Calculated properties

## CH3CH2OH adsorbed on Ru(0001) precovered with 3.1 Me-amd per nm², 1.59 nm² cell, Me-amd: N,N'-dimethylacetamidinate
rev-vdW-DF2 results
remark: this method missed its lab check on clean surfaces; the clean surface's cell may differ in width; it binds differently on the clean surface
ΔΔE_ads vs. clean surface (positive = weaker binding): 0.38 eV